{"formula": "RbKLi2Se2", "sg": "P4mm", "xc": "PBEsol+D3(BJ)", "bulk modulus K [GPa]": 29}
{"formula": "Cu2Sn2As3Sb", "sg": "C2", "xc": "MACE-MPA-0 (machine-learned potential)", "bulk modulus K [GPa]": 57}
{"formula": "NbRhPtAg", "sg": "I-4m2", "xc": "SevenNet-0 (machine-learned potential)", "bulk modulus K [GPa]": 208}
{"formula": "TiSnSe4", "sg": "P222_1", "xc": "PET-MAD-S 1.6 (machine-learned potential)", "bulk modulus K [GPa]": 14}
{"formula": "CdTl4P4S", "sg": "R3m", "xc": "PET-OMAD-S (machine-learned potential)", "bulk modulus K [GPa]": 52}
{"formula": "BaCaIn2Al2Te8", "sg": "P422", "xc": "MACE-MPA-0 (machine-learned potential)", "bulk modulus K [GPa]": 20}
{"formula": "Mg9InSn2", "sg": "P4/mmm", "xc": "DFT-PBEsol", "bulk modulus K [GPa]": 45}
{"formula": "HfTiTa6Si4", "sg": "Amm2", "xc": "PET-OMat-S (machine-learned potential)", "bulk modulus K [GPa]": 190}
{"formula": "In6NP5", "sg": "Pmm2", "xc": "DFT-PBEsol", "bulk modulus K [GPa]": 72}
{"formula": "K3LuBrCl5", "sg": "P1", "xc": "DFT-HSE06", "bulk modulus K [GPa]": 15}
{"formula": "In2Al4N3As3", "sg": "P3m1", "xc": "DFT-PBEsol", "bulk modulus K [GPa]": 95}
{"formula": "Ta3TiVN5", "sg": "P3m1", "xc": "DFT-PBEsol", "bulk modulus K [GPa]": 336}
{"formula": "Zn2Si2P3Sb", "sg": "C2", "xc": "SevenNet-l3i5 (machine-learned potential)", "bulk modulus K [GPa]": 67}
{"formula": "Ga2BP3", "sg": "Imm2", "xc": "PET-MAD-S 1.6 (machine-learned potential)", "bulk modulus K [GPa]": 100}
{"formula": "MgZn2STeSe", "sg": "C2", "xc": "PET-MAD-S 1.6 (machine-learned potential)", "bulk modulus K [GPa]": 54}
{"formula": "TaPd6In", "sg": "P4/mmm", "xc": "DFT-PBEsol", "bulk modulus K [GPa]": 199}
{"formula": "NiIn2SnBi", "sg": "P3m1", "xc": "PET-OMat-S (machine-learned potential)", "bulk modulus K [GPa]": 48}
{"formula": "PtNiSi", "sg": "P42/mmc", "xc": "DFT (LDA)", "bulk modulus K [GPa]": 217}
{"formula": "Sn11C", "sg": "P3m1", "xc": "MACE-MPA-0 (machine-learned potential)", "bulk modulus K [GPa]": 41}
{"formula": "B3N2P", "sg": "Imm2", "xc": "DFT-PBEsol", "bulk modulus K [GPa]": 271}
{"formula": "HgZn4S3Te2", "sg": "Imm2", "xc": "DFT-PBEsol", "bulk modulus K [GPa]": 62}
{"formula": "Au4Pb4Bi3Sb", "sg": "P-43m", "xc": "PET-OMAD-S (machine-learned potential)", "bulk modulus K [GPa]": 65}
{"formula": "ordered CGe0.5Si3.5", "sg": "R3m", "xc": "DFT-PBEsol", "bulk modulus K [GPa]": 99}
{"formula": "Pd2Pt2Al", "sg": "C2/m", "xc": "DFT-r2SCAN", "bulk modulus K [GPa]": 214}